First-principles data

Compound & Space group & Functional & Theoretical fundamental band gap from G₀W₀ [eV] \\
\hline
monoclinic lanthanum oxycarbonate (La$_2$O$_2$(CO$_3$)) & C2/c & G0W0 from r2SCAN & 6.49 \\
HgF2·H2O & P21 & G0W0 from r2SCAN & 4.78 \\
monoclinic NaGeSiN$_3$ & P2$_1$ & G0W0 from r2SCAN & 5.55 \\
TiSnWO7 & P21/c & G0W0 from r2SCAN & 3.04 \\
triclinic HgBeO$_2$ & P$\bar{1}$ & G0W0 from r2SCAN & 2.67 \\
orthorhombic Ba$_6$Ga$_2$TeO$_{12}$ & Fmmm & G0W0 from r2SCAN & 4.48 \\
tetragonal RbLiO & P4/nmm & G0W0 from r2SCAN & 4.14 \\
monoclinic Cs$_3$BS$_3$ & P2$_1$/c & G0W0 from r2SCAN & 4.61 \\
rhombohedral ScGeH$_3$CO$_3$ & R$\bar{3}$ & G0W0 from r2SCAN & 7.03 \\
RbScTe2O8 & P2/c & G0W0 from r2SCAN & 4.03 \\
BaSn2O5 & P-1 & G0W0 from r2SCAN & 4.88 \\
Cs3Li2GeAsP2 & C222 & G0W0 from r2SCAN & 1.48 \\